{"formula": "MoO2Cl dissociation into MoO2 and Cl on Mo3Si(110)", "xc": "non-spin-polarized r²SCAN+rVV10//rev-vdW-DF2", "remark": "the same calculation in rev-vdW-DF2 missed its lab check; these minima needn't be the lowest", "forward barrier height from the neighboring reactant-side minimum to the saddle point [eV]": 0.436, "reverse barrier from the local minimum just after the transition state [eV]": 0.279}
{"formula": "CH2NH2 dissociation into CHNH2 and H on NiAl(110)", "xc": "non-spin-polarized r²SCAN+rVV10//rev-vdW-DF2", "remark": "the same calculation in rev-vdW-DF2 missed its lab check; these minima needn't be the lowest", "forward barrier height from the neighboring reactant-side minimum to the saddle point [eV]": 0.602, "reverse barrier from the local minimum just after the transition state [eV]": 0.402}
{"formula": "reaction CH3NH* → CH2NH* + H* on CsCl-type RuSi(110)", "xc": "non-spin-polarized r²SCAN+rVV10//rev-vdW-DF2", "remark": "the same calculation in rev-vdW-DF2 missed its lab check; these minima needn't be the lowest", "forward barrier height from the neighboring reactant-side minimum to the saddle point [eV]": 0.875, "reverse barrier from the local minimum just after the transition state [eV]": 0.250}
{"formula": "reaction TaHBr4* + H* → TaBr4* + H2* on Al3Ta(110)", "xc": "non-spin-polarized r²SCAN+rVV10//rev-vdW-DF2", "remark": "the same calculation in rev-vdW-DF2 missed its lab check; these minima needn't be the lowest", "forward barrier height from the neighboring reactant-side minimum to the saddle point [eV]": 1.125, "reverse barrier from the local minimum just after the transition state [eV]": 1.412}